non-crystalline In–Ga–Zn oxide with [In]:[Ga]:[Zn] = 3:1:1, O atom (bonded to 1 In and 3 Zn; to 1 In and 2 Zn without the defect; 2.68 Å from the defect) at interstitial H (charge +1; as a hydroxyl; nearest metals Zn at 2.5 Å, In at 2.7 Å, Zn at 2.7 Å, In at 2.8 Å and Zn at 2.8 Å) by HSE06 on r²SCAN geometries (remark: such values missed their lab check; a learned potential made the glass) → C_Q(¹⁷O) 4.94 MHz